Simulation summary

Calculations on Ta2NbMo5 (I4/mmm) with r²SCAN yield an energy of formation of -0.2 eV per atom.
Calculations on CoAg (P3m1) with MACE-MPA-0 (machine-learned potential) yield an energy of formation of 0.3 eV per atom.
Calculations on CaLa2Zn (P4mm) with r²SCAN yield an energy of formation of -0.1 eV per atom.
Calculations on Ti3CN2 (Cmcm) with r²SCAN yield an energy of formation of -1.7 eV per atom.
Calculations on Ti5Rh4Pt (P4/mmm) with WC (remark: doubtful: it includes the strain energy of another functional's geometry) yield an energy of formation of -0.8 eV per atom.
With GGA-PBEsol, we obtain for Nb4Co3RuAl2 (C2) an energy of formation of -0.2 eV per atom.
With r²SCAN, we obtain for a sheet of MgB2F8 (C2/m) (1 layer) (remark: doubtful: it includes the strain energy of another functional's geometry) an energy of formation of -3.3 eV per atom.
Calculations on Pd7BiTe2 (I4/mmm) with HSE06 (remark: doubtful: it includes the strain energy of another functional's geometry) yield an energy of formation of -0.5 eV per atom.